First-principles data

We ran PBE+D3 on hexagonal SnSSe (P6$_3$mc) ((0001) biaxial strain, ε = +1.5%) (remark: without LO-TO splitting) and found that its highest phonon wavenumber at q = 0 (without LO–TO splitting) is 303 cm⁻¹.
We ran PBE+D3(BJ) on In3GaSe4 (Pm) (-3.6% uniaxial strain along [100]) and found that its lattice constant a is 6.635 Å, its b is 4.011 Å, its c lattice constant is 16.60 Å, its density is 5.489 g/cm³, its mean nearest-neighbor separation is 2.575 Å and its smallest first-neighbour distance of selenium is 2.462 Å.
When trigonal Sn$_3$SeTe$_2$ (P-3m1) (under an applied pressure of 4 GPa) is calculated with r²SCAN, the V/N is 28.3 Å^3/atom.
When orthorhombic TaNbN$_2$ (Imm2) is calculated with DFT-LDA, the bulk modulus K is 366 GPa.